Calculated properties

1. trigonal Mo3NbSSe7 (space group P3m1), Cl(S), 1 in every 4 substituted: r2SCAN+rVV10+SOC density of states within about 0.4 eV of the Fermi energy 0.273 states/eV per atom
2. Zr3Co2Ga4 (space group P-6), Ir substituting for Co (next to 3 Ga and 6 Zr), 1 in 6: r2SCAN+rVV10 density of states within about 0.4 eV of the Fermi energy 0.468 states/eV per atom
3. tetragonal AuBr4K2 (space group P4/mmm), neutral V(K), 28 atoms/cell: r2SCAN+SOC density of states within about 0.4 eV of the Fermi energy 0.320 states/eV per atom
4. tetragonal Ge3Ni2Zr (space group I4/mmm): HSE06 density of states within about 0.4 eV of the Fermi energy 0.293 states/eV per atom